Calculated properties

1. C16H13N3 in No. 2: r2SCAN+rVV10 elastic stiffness constant C45 -0.9 GPa, elastic stiffness constant C46 -1.5 GPa, elastic stiffness constant C56 1.0 GPa
2. LiK3Rb2I6 in No. 12: r2SCAN+rVV10 modulus of the lithium nuclear quadrupole coupling e²Qq/h 0.024 MHz, maximum lithium nuclear quadrupole resonance (NQR) frequency 0.012 MHz